DFT results

Calculations on V₃Cr₂Fe [#123] with DFT (r2SCAN) yield a shear modulus of 86.4 GPa, a Young's modulus of 213 GPa, a Poisson ratio of 0.23, a density of 6.83 g/cm³, a hydrostatic bulk modulus of 133 GPa and a universal anisotropy index of 0.46.

Calculations on AuAlSe₂ [#84] with hybrid DFT (HSE06) yield a computed least direct gap of 3.92 eV, a computed band gap with spin-orbit coupling of 3.31 eV and a computed least direct gap with spin-orbit coupling of 3.81 eV.

With r²SCAN+U+rVV10, we obtain for Cs3Na3MnCl8 [R-3m] a nearest neighbours (Mn–Cl) of 2.59 Å, a nearest neighbours (Na–Cl) of 2.80 Å and a nearest neighbours (Cs–Cl) of 3.38 Å.

With DFT (r2SCAN), we obtain for Rb₃PaF₈ [#139] a field gradient Vzz (Pa) of 0.083 ×10²¹ V/m², a field gradient's asymmetry (Pa) of 0.00, a field gradient Vzz (F) of 5.05 ×10²¹ V/m² and a field gradient's asymmetry (F) of 0.04.